DFT results

crystal & space group & system & measured & functional & remark & result \\
\hline
BiSb3SeTe5 & P1, #1 & - & - & PBE+D3(BJ) & - & calculated band gap 0.00 eV \\
GeSi3 & P2/m & (100) surface, 19.2 Å film, hydrogen-capped & - & optB88-vdW & - & ionisation energy 4.88 eV \\
InN & F-43m, #216 & - & InN (wurtzite, P63mc): formation enthalpy -0.0912 eV/atom (298 K) & BLYP & - & E_form 0.01 eV per atom \\
ordered Sn0.2Si0.8C & P3m1, #156 & B_{C} center (site 1 of 5), 20% B & - & PBE & doubtful & net spin magnetization integrated over the cell 0.319 μ_B; max. atomic spin moment ms 0.091 μ_B \\
C54 TiSi2(100) surface & Fddd, #70 & 6.0 Å film & TiSi2 (Fddd): work function 3.95 eV & PBE & - & vacuum work function 3.99 eV \\
ordered Ga1.5Al0.5O3 & Cm, #8 & - & - & PBEsol & - & E_form -2.22 eV per atom \\
anatase-type ZrO2 & I41/amd & (110) surface, 5.7 Å film & ZrO2 (monoclinic, P21/c): mean surface energy 1.9 J/m² (surface enthalpy, derived from calorimetric data) & PBE & - & surface energy 1.28 J/m2 \\
RbH2PO4 & P21/m, #11 & - & RbH2PO4 (I-42d): formation enthalpy -1569.7 kJ/mol, or -2.0336 eV/atom (298 K) & MACE-MPA-0 (machine-learned potential) & - & E_form -2.00 eV per atom \\
BaCa2F6 & P-3m1, #164 & - & - & PBEsol & - & cell volume per atom 15.3 Å3/atom \\
KNO3 & R3m & Ba substituting for K, 1 in 7 & - & r2SCAN & - & net spin magnetization integrated over the cell 0.998 μ_B; max. atomic spin moment ms 0.125 μ_B \\
ordered In0.5Ga0.5N & P3m1, #156 & - & - & PBE & - & a 3.398 Å; length of lattice vector c 16.68 Å \\
Ba3Ti2O7 & Fmm2 & N substituting for O (site 3 of 3), 1 in 14 & - & r2SCAN & - & net spin magnetization integrated over the cell 1 μ_B \\
Ge2SeTe & P21/m & sheet, 1 layer & - & HSE06@PBE & - & ionisation energy 4.58 eV \\
BiSbSeTe2 & - & freestanding sheet & - & HSE06 & doubtful & electron affinity (EA) 4.41 eV \\
V2HfSi(110) surface & Fm-3m, #225 & 4.3 Å film & - & PBEsol & doubtful & surface energy 1.88 J/m2 \\
In3GaAl2P6 & P3m1 & neutral In vacancy (site 1 of 3), 36-atom cell & - & PBE & doubtful & net spin magnetization integrated over the cell 0.000 μ_B; max. atomic spin moment ms 0.000 μ_B \\
Sn2SiGe3(11-20) surface & P3m1, #156 & 8.4 Å film, hydrogen-capped & - & PBEsol & - & film thickness t between the outermost non-hydrogen atom centers 6.460 Å; shortest distance between non-H atoms 2.387 Å \\
Pt3NiSiGe3 & Pm, #6 & Pd_{Pt} center (next to 4 Ge, 4 Pt and 2 Si), 16.7% Pd & - & WC & - & DOS within ~0.4 eV of EF 0.292 states/eV per atom \\
In2GaAs3 & Cm, #8 & - & - & r2SCAN & - & calculated band gap 0.22 eV \\
alpha-GeTe & - & I_{Te} center, 1 in 16 & - & PBEsol & - & a 4.151 Å; length of lattice vector c 10.47 Å; average distance from the impurity site to the 6 nearest atoms 3.077 Å; atomic volume change ΔΩ/Ω0 0.119 % \\
GaAl2As3 & P3m1 & Sb substituting for As (next to 1 Al and 3 Ga), 1 in 12 & - & r2SCAN+D3(BJ) & - & calculated largest Eg near the Fermi energy 1.372 eV; calculated highest occupied to lowest unoccupied eigenvalue gap 1.372 eV \\
Al3PAs2 & C222, #21 & - & - & HSE06 & - & calculated largest Eg near the Fermi energy 2.018 eV; calculated highest occupied to lowest unoccupied eigenvalue gap 2.018 eV \\
PtNiGeSi & P21/m, #11 & - & - & PBEsol & - & DOS within ~0.2 eV of EF 0.369 states/eV per atom \\
InSb & - & (100)-oriented film, about 14 Å thick, with Bi for the outermost Sb & - & PBEsol & - & DOS within ~0.2 eV of EF 0.448 states/eV per atom \\
TiTaSi2 & P-6m2 & (010) surface, 5.8 Å film & - & vdW-DF-cx & doubtful: it includes the strain energy of another functional's geometry & surface energy 2.36 J/m2 \\
ordered Ta0.125Nb0.875N & Fmm2, #42 & V_{Nb}[0] center (site 1 of 4), 32-atom cell & - & r2SCAN & - & avg. 1NN radial relaxation around the defect (+ outward, − inward) 0.097 Å; largest displacement magnitude among host-lattice atoms 0.144 Å \\
ordered Sn0.75Si0.25 & P-4m2, #115 & - & - & WC & - & VRH shear modulus G 26.85 GPa; isotropic Young's modulus in the Voigt–Reuss–Hill (VRH) scheme 68.07 GPa; alloy formation energy referenced to the Fd-3m phases of silicon and tin 104.1 meV per atom; VRH Poisson's ratio 0.268; polycrystalline P-wave velocity 4.068 km s⁻¹; S-wave velocity of the polycrystalline material 2.292 km s⁻¹ \\
ordered W0.5Mo0.5N(11-20) surface & P3m1, #156 & 5.8 Å film & - & r2SCAN+rVV10 & - & surface energy 1.65 J/m2 \\
RuCuAl2 & P4/mmm & (110) surface, 6.4 Å film & - & BLYP & - & DOS within ~0.2 eV of EF 0.395 states/eV per atom \\
Cu3TaSe2S2 & Cmm2, #35 & - & - & rev-vdW-DF2 & doubtful & electron band mass 1.10 m₀ \\
TiAu4(110) surface & I4/m, #87 & 13.6 Å film & - & PBE & - & DOS within ~0.2 eV of EF 0.505 states/eV per atom \\
2H-WS2 & P63/mmc & neutral S vacancy, under +2.4% of biaxial strain in the (0001) plane, 24-atom cell & - & PBE+D3(BJ) & - & avg. 1NN radial relaxation around the defect (+ outward, − inward) -0.038 Å; largest displacement magnitude among host-lattice atoms 0.042 Å \\